Q: What does r²SCAN give for U2Bi2Pb2O11 (space group Pm)?
A: The net moment is 0.00 μB per atom.

Q: What does r²SCAN give for alpha-PbO2-type SnO2?
A: The density is 7.03 g/cm³, the energy above competing phases is 17 meV/atom and the cohesive energy is 4.83 eV/atom.
In the lab, SnO2 (cassiterite, P42/mnm) shows a density of 6.99 g/cm³ (gem-quality mineral). In the lab, SnO2 (tetragonal, P42/mnm) shows a cohesive energy of 4.7372 eV per atom (0 K).

Q: What does HSE06 give for Be2TlF5 (space group P321)?
A: The calculated band gap is 5.93 eV.

Q: What does r²SCAN give for CuEr2P2 (space group P6_3/mmc)?
A: The volume is 18.7 Å³ per atom.

Q: What does r2SCAN+rVV10 give for the (0001) face of AsI3 (space group R-3)?
A: The semilocal electron affinity is 3.86 eV and the semilocal ionisation energy is 6.16 eV.

Q: What does r2SCAN+rVV10 give for CdPbO3 (space group R3c)?
A: The energy of formation is -1.17 eV per atom.

Q: What does r²SCAN give for BaN6 (space group P2_1/m)?
A: The net moment is 0.00 μB per atom.

Q: What does r²SCAN give for TiZr2HgS6 (space group P-3m1)?
A: The calculated band gap is 0.22 eV.

Q: What does r2SCAN+rVV10 give for Hf2N2Po (space group P6_3/mmc)?
A: The net moment is 0.00 μB per atom.

Task: estimate the r2SCAN+rVV10 result for the (010) face of InCl (space group Cmcm).
Answer: surface energy 0.18 J/m²

Q: What does r2SCAN+rVV10 give for TlCsF2 (space group P4/nmm)?
A: The calculated least direct gap is 4.21 eV.

Task: estimate the DFT code (r2SCAN) result for Si-face 3C-SiC(111) terminated with 2/3 F and 1/3 Cl under +1.7% strain.
Answer: ionisation potential 7.68 eV

Q: What does r²SCAN give for Be2NiCo (space group Fm-3m)?
A: The net moment is 0.00 μB per atom.

Q: What does r²SCAN give for Si: silicon with 1 Al, 1 Si and 1 H added, in charge state +2, structure 360b6c?
A: The energy from the start is 0.45 eV.

Task: estimate the Quantum ESPRESSO (PBE, charged gate) result for H|Si1Ge1|H at −3% strain with 25×10¹² electrons per cm².
Answer: gate voltage 3.29 V and capacitance-equivalent thickness 1.59 nm

Q: What does r²SCAN give for Nb3YO3 (space group Pm-3m)?
A: The volume is 12.9 Å³ per atom.

Task: estimate the r2SCAN+rVV10 result for the (001) face of InIr2P2 (space group I4/mmm).
Answer: surface energy 0.32 J/m²

Q: What does r²SCAN give for GaAu2Sc (space group Fm-3m)?
A: The net moment is 0.00 μB per atom.

Q: What does our DFT code (r2SCAN) give for CuInS2 containing 10^19.5 Be atoms/cm³, grown at 950 °C, anion richness 1 (0 = anion-poor, 1 = anion-rich) and copper share 1?
A: The log10 of the holes per cm³ is 21.03, the log10 of the compensating charge per cm³ is 18.22 and the supersaturation is -0.255 eV.

Task: estimate the HSE (33% exact exchange) result for magnesium-doped c-GaN with a doping level of 10^16 cm⁻³, grown in 10^0 bar of hydrogen at 850 °C (anion share 0.9) and post-annealed at 590 °C (remark: hydrogen from H2 or its compound with the anion, whichever gives it the lower chemical potential).
Answer: acceptor level 0.351 eV

Task: estimate the PET-MAD result for the (103) face of Ni2SmSi2 (space group I4/mmm).
Answer: transition-state energy for splitting N2 by a learned potential, which relaxed the structures 0.84 eV, adsorption energy of whole N2 by a learned potential, which relaxed the structures -0.59 eV and energy of N2's fragments side by side by a learned potential, which relaxed the structures -1.34 eV

Task: estimate the r²SCAN result for SnLiP3O9 (space group P-1).
Answer: density 3.39 g/cm³, energy above competing phases 19 meV/atom and cohesive energy 5.13 eV/atom

Task: estimate the r²SCAN result for Ho2RhSi3 (space group P63/mmc) (remark: 4f moments left out).
Answer: net moment 0.00 μB per atom

Q: What does r²SCAN give for the (0001) face of Al3ScC3 (space group P6_3/mmc) (remark: may be polar)?
A: The surface energy is 1.95 J/m².